Computed values

Calculations on perovskite (BaTiO₃)_8 containing 3 Ba-site Y and 3 Ti-site Al (single quasirandom supercell with P1 symmetry at zero stress) with r2SCAN+rVV10 (remark: not checked against measurements) yield a mean barium–ligand distance of 2.776 Å, a shortest bond distance involving barium of 2.616 Å, an effective coordination number (ECoN) of Ba of 11.3, a maximum displacement d_max of Ba from its ideal site of 0.12 Å, a mean yttrium–ligand distance of 2.486 Å and a shortest bond distance involving yttrium of 2.326 Å.